Formula; Symmetry; System; Functional; Electron affinity [eV]
X1-La2SiO5(10-1) surface; -; top layer O, then O and La, from the bulk band edges; DFT-HSE06; 1.16
orthorhombic Ba2P2O7(101) surface; Pnma; top layer Ba, then BaO2 and PO3, from the bulk band edges; DFT-HSE06; -1.82
FeSeS; Pmn21; (001) surface, ending in Se over Fe, from the bulk band edges; DFT-HSE06; 4.33
monoclinic BS2(001) surface; P21/c; top layer BS2, then BS2, from the bulk band edges; DFT-HSE06; 3.23